Computed values

| formula | space group | case | method | remark | result |
|---|---|---|---|---|---|
| silver iridium sulfide (Ag3Ir5S9) | #148 | - | DFT-HSE06 | - | theoretical band gap E_g 1.81 eV |
| Ca2SnSiO4I2 | #2 | - | DFT-r2SCAN | - | E_form -2.46 eV/atom |
| Sr3Nb4O8Te | C2/m | - | DFT-PBEsol | - | E_form -2.60 eV/atom |
| Mg2GeSiN4 | Pmn21 | - | DFT-r2SCAN | - | E_form -1.00 eV/atom |
| intermetallic LiFe2Ru6Al3 | #71 | - | DFT-r2SCAN | - | maximum on-site magnetic moment 2.93 μ_B; saturation magnetic polarisation J_s 0.00 T; magnitude of the spin polarization at the Fermi level 0.00 %; energy advantage of parallel spin alignment over the best alternative arrangement -82 meV per magnetic atom |
| intermetallic CaBi5 | #164 | (0001) facet | DFT-r2SCAN | perhaps lowered by a distortion | surface energy per unit area 0.19 J m-2 |
| wurtsalt ZnZrN2 | P3m1 | - | r2SCANh, of the electrons alone, at long wavelengths | - | birefringence 0.274; index of refraction 2.716 |
| SbS2 | #12 | - | r2SCAN+rVV10 | - | volumetric mass density 4.30 g cm⁻³; formation energy with respect to competing phases 7 meV atom⁻¹; E_coh per atom 3.24 eV/atom |